Calculated properties

With r2SCAN+rVV10, we obtain for a polar o-phase (Pca21) HfO2 (111) film with 6 layers of metal ions and vacuum on both sides (polar axis c, 1×2 cell, with 2 × (OH⁻ added on the positive face and H⁺ added on the negative face) per 90 Å² cell) (remark: not checked against measurements) an effective coordination number in cation layer 1, counted from the positively polarized surface of 6.1, an effective coordination number in cation layer 2, counted from the positively polarized surface of 6.8, an effective coordination number in cation layer 3, counted from the positively polarized surface of 6.8, an effective coordination number in cation layer 4, counted from the positively polarized surface of 6.8, an effective coordination number in cation layer 5, counted from the positively polarized surface of 6.8 and an effective coordination number in cation layer 6, counted from the positively polarized surface of 5.9.